At the MACE-MPA-0 (machine-learned potential) level, trigonal Nb<sub>3</sub>WSi<sub>2</sub>C<sub>6</sub> (space group P3m1, no. 156) (shear strain of +1.5% between the [11-20] and [0001] directions) shows a strain energy of 0.171 meV per atom and a τ<sub>shear</sub> of 0.300 GPa.